Computed values

Hf-Fe-Ni compound Hf₆FeNi in C2/m, neutral V_Hf (12-fold site), 32-site supercell, all Δμ = 0 relative to the elemental phases
functional: MACE-MPA-0 (machine-learned potential)
formation energy: 2.4 eV

Zr₂Ti₂VN₅ (zirconium titanium vanadium nitride) in R-3m, neutral Vac_V, 40-site supercell, all Δμ = 0 relative to the elemental phases
functional: LDA
remark: doubtful: it includes the strain energy of another functional's geometry
formation energy: 2.6 eV

Mg₃VO₄ (magnesium vanadium oxide) in Cmmm
functional: PBEsol+DMFT
largest lasting moment of a d shell in the paramagnet: 2.909 μB
largest instantaneous moment of a d shell: 2.984 μB

Rh-Pt-In compound RhPt₃In in Cmcm, (001) facet, 3.9 Å thin film
functional: HSE12
work function: 5.0 eV

La-Rh-Pd compound La₂Rh₂Pd in Immm, (100) facet, 6.9 Å thin film
functional: HSE06
density of states within about 0.2 eV of the Fermi level: 0.585 states/eV per atom

In-Ga-Bi compound In₆GaBi₂, (001) thin film, thickness: approx. 8 Å, indexing: ordered cell, substitution: Hg for outermost In
functional: HSE06
work function: 4.3 eV

Ta₈Nb₂C₇S in C2/m, pair arrangement: intermediate
functional: HISS
density of states within about 0.4 eV of the Fermi level: 0.270 states/eV per atom

Sr-Rh-Ag-Sn compound Sr₂Rh₄AgSn₃ in P-4m2, neutral V_Rh (site 1 of 3), periodic cell with 30 atoms
functional: r2SCAN+SOC
density of states within about 0.4 eV of the Fermi level: 0.500 states/eV per atom